Formula & Symmetry & Functional & Remark & Top optical phonon [cm⁻¹] \\
\hline
tetragonal Ti2Pt2GaSb & I-42d, No. 122 & PET-OMat-S (machine-learned potential) & without LO-TO splitting & 276 \\